Calculations on La3FeAl2O9 (Cmmm) (+1.6% axial strain in the [010] direction) with AM05 yield a D(E) averaged from about 0.4 eV below to about 0.4 eV above E_F of 0.180 states/eV per atom, a spin polarisation near the Fermi level of -45.19 % and a largest local spin magnetic moment μ_spin of 3.389 μB.
Calculations on W2Ir6SiGe3 (I4mm) with PBEsol yield a D(E) averaged from about 0.4 eV below to about 0.4 eV above E_F of 0.509 states/eV per atom.
With PBEsol, we obtain for CaMnO2 (P4/mmm) (spins up-up-down-down) a D(E) averaged from about 0.4 eV below to about 0.4 eV above E_F of 0.251 states/eV per atom, a largest local spin magnetic moment μ_spin of 3.001 μB and an energy relative to the ferromagnetically initialized state of -35.64 meV per Mn atom.
With vdW-DF-cx, we obtain for MgSc5Ni3Au3 (Imm2) a D(E) averaged from about 0.4 eV below to about 0.4 eV above E_F of 0.649 states/eV per atom.
With optB88-vdW, we obtain for HfZrB (P2/m) a D(E) averaged from about 0.4 eV below to about 0.4 eV above E_F of 0.637 states/eV per atom.
With optB88-vdW, we obtain for HT-TiPtGe (Pnma) a D(E) averaged from about 0.4 eV below to about 0.4 eV above E_F of 0.479 states/eV per atom.
Calculations on ZrCrAs (Pnma) (fixed ZrCrP cell) with r²SCAN yield a D(E) averaged from about 0.4 eV below to about 0.4 eV above E_F of 0.396 states/eV per atom, a G_Hill of 108.9 GPa, a polycrystalline Young's modulus (Hill) of 274.6 GPa, a largest local spin magnetic moment μ_spin of 2.716 μB, a Poisson's ratio (Hill) of 0.261 and a polycrystalline longitudinal sound velocity of 6.550 km/s.
Calculations on Hf3Mo4N7 (C2/m) with HSE06 yield a D(E) averaged from about 0.4 eV below to about 0.4 eV above E_F of 0.284 states/eV per atom.
Calculations on Hf3PtSe8 (P-3m1) (-3% (0001) biaxial strain) with rev-vdW-DF2 yield a D(E) averaged from about 0.4 eV below to about 0.4 eV above E_F of 0.168 states/eV per atom, a strain energy per atom of 21.23 meV atom⁻¹ and a mean in-plane stress (negative in compression) of -4.594 GPa.
Calculations on Pd10SeS7 (P1) (+2% uniaxial strain along [010]) with PBEsol yield a D(E) averaged from about 0.4 eV below to about 0.4 eV above E_F of 0.429 states/eV per atom, a strain energy per atom of 1.815 meV atom⁻¹ and an applied uniaxial stress (σ > 0 for tension) of 1.770 GPa.
Calculations on Pb4Ge7C5 (Pm) with r²SCAN yield a D(E) averaged from about 0.4 eV below to about 0.4 eV above E_F of 0.262 states/eV per atom.
With LDA, we obtain for Ni7AuAl4 (Pm) a D(E) averaged from about 0.4 eV below to about 0.4 eV above E_F of 0.538 states/eV per atom.
With r²SCAN, we obtain for TaNbZn4Tl2 (P4/mmm) a D(E) averaged from about 0.4 eV below to about 0.4 eV above E_F of 0.265 states/eV per atom.
Calculations on GaAlNSb (Cm) (Cm atomic arrangement with 58% mixed pairs) with PBEsol (remark: doubtful: a label or description may not fit the structure that was computed) yield a D(E) averaged from about 0.4 eV below to about 0.4 eV above E_F of 0.232 states/eV per atom and an energy relative to the Pmc21 ordering of 19.01 meV atom⁻¹.
Calculations on FeRuCo16 (C2/m) with HISS yield a D(E) averaged from about 0.4 eV below to about 0.4 eV above E_F of 0.184 states/eV per atom, a spin polarisation near the Fermi level of 3.88 % and a largest local spin magnetic moment μ_spin of 3.434 μB.
With PBEsol, we obtain for Ba2YAuO6 (P4/mmm) (P4/mmm atomic arrangement with 67% mixed pairs) (remark: doubtful) a D(E) averaged from about 0.4 eV below to about 0.4 eV above E_F of 0.734 states/eV per atom.
Calculations on TiVO4 (Pmn21) with PBEsol yield a D(E) averaged from about 0.4 eV below to about 0.4 eV above E_F of 0.309 states/eV per atom, a spin polarisation near the Fermi level of 90.65 %, a G_Hill of 57.62 GPa, a polycrystalline Young's modulus (Hill) of 142.4 GPa, a largest local spin magnetic moment μ_spin of 0.836 μB and a Poisson's ratio (Hill) of 0.235.
Calculations on Cu2ZnPbS4 (Ama2) with v2-sregTM yield a D(E) averaged from about 0.4 eV below to about 0.4 eV above E_F of 0.453 states/eV per atom.
With PBEsol, we obtain for Hf2CrSi2 (C2/m) (ferromagnetic) a D(E) averaged from about 0.4 eV below to about 0.4 eV above E_F of 0.664 states/eV per atom, a spin polarisation near the Fermi level of 11.13 % and a largest local spin magnetic moment μ_spin of 0.749 μB.
Calculations on Pt5SSe4Te5 (P3m1) (+1% biaxial strain in the (0001) plane) with HSE06+D3(BJ) yield a D(E) averaged from about 0.4 eV below to about 0.4 eV above E_F of 0.307 states/eV per atom.
Calculations on ZrMo3Se2Te6 (P3m1) with N12 yield a D(E) averaged from about 0.4 eV below to about 0.4 eV above E_F of 0.312 states/eV per atom.
Calculations on PdAg2Cu3Sn6 (P3m1) (-1% uniaxial strain along [0001]) with r²SCAN yield a D(E) averaged from about 0.4 eV below to about 0.4 eV above E_F of 0.346 states/eV per atom, a strain energy per atom of 0.817 meV atom⁻¹ and an applied uniaxial stress (σ > 0 for tension) of -1.180 GPa.
With TM, we obtain for MoPd5Te (P4/mmm) a D(E) averaged from about 0.4 eV below to about 0.4 eV above E_F of 0.933 states/eV per atom.
With HISS, we obtain for MnAu2In (Pmmm) a D(E) averaged from about 0.4 eV below to about 0.4 eV above E_F of 0.266 states/eV per atom and a largest local spin magnetic moment μ_spin of 4.557 μB.
With PBEsol, we obtain for HfFe2B2 (I4/mmm) ((001) in-plane biaxial strain of +1.5%, no out-of-plane cell relaxation) a D(E) averaged from about 0.4 eV below to about 0.4 eV above E_F of 0.643 states/eV per atom, a largest local spin magnetic moment μ_spin of 1.390 μB, a magneto-crystalline anisotropy energy per atom (positive values indicate an easy axis) of 0.082 meV atom⁻¹, a MAE density (easy axis if positive) of 1.266 MJ/m³, a local orbital moment on the most magnetic species of 0.036 μB and a strain energy per atom of 8.918 meV atom⁻¹.
With optPBE-vdW, we obtain for RhNiSi3Ge (Cm) (remark: doubtful: the average over energy may be far from the value at the Fermi level itself, and can even change the other way) a D(E) averaged from about 0.4 eV below to about 0.4 eV above E_F of 0.276 states/eV per atom.
With PBEsol, we obtain for chromium(III) nitride (I4/mmm) (+1% (110) biaxial strain) a D(E) averaged from about 0.4 eV below to about 0.4 eV above E_F of 0.799 states/eV per atom, a largest local spin magnetic moment μ_spin of 2.115 μB, a strain energy per atom of 2.843 meV atom⁻¹ and a mean in-plane stress (negative in compression) of 6.287 GPa. Measurements on unstrained CrN (phase not stated) find an ordered moment of 2.4 μB (for Cr, 77 K).
Calculations on MnCoC2 (Amm2) (at 6 GPa) with PBEsol yield a D(E) averaged from about 0.4 eV below to about 0.4 eV above E_F of 0.480 states/eV per atom.
With HSE06, we obtain for plutonium dodecaboride (Fm-3m) (+3% strain along [001], no Poisson relaxation) a D(E) averaged from about 0.4 eV below to about 0.4 eV above E_F of 0.107 states/eV per atom, a spin polarisation near the Fermi level of 17.32 % and a largest local spin magnetic moment μ_spin of 4.326 μB.
Calculations on NbW2MoS8 (P3m1) (-2.4% axial strain in the [1-100] direction) with N12 yield a D(E) averaged from about 0.4 eV below to about 0.4 eV above E_F of 0.203 states/eV per atom.
With rSCAN, we obtain for Ba3Sc2HfO9 (P-3m1) (-0.5% (0001) biaxial strain) a D(E) averaged from about 0.4 eV below to about 0.4 eV above E_F of 0.795 states/eV per atom.
Calculations on ZrMoSi2C4 (P3m1) (P3m1 atomic arrangement with 30% mixed pairs) with mBEEF (remark: doubtful: the average over energy may be far from the value at the Fermi level itself, and can even change the other way) yield a D(E) averaged from about 0.4 eV below to about 0.4 eV above E_F of 0.317 states/eV per atom.